We ran GFN1-xTB (tight binding) on WMo3S6Se2 (space group #8) (external pressure of 1.5 GPa) (remark: doubtful: it relaxed to a cell whose proportions differ from the given one's by over 8%) and found that its calculated bandgap energy is 1.20 eV.

We ran DFT-LDA on Ge2Si (space group #31) and found that its atomic volume is 21.4 Å³/atom.

When Cd3PbS4 (space group #38) is calculated with HSE06 hybrid DFT, the calculated bandgap energy is 1.22 eV.

We ran PBE+D3(BJ) on MgCdZnSe3 (space group P3m1) (on the lattice of MgCdZnS3) and found that its electron effective mass is 0.14 m_0.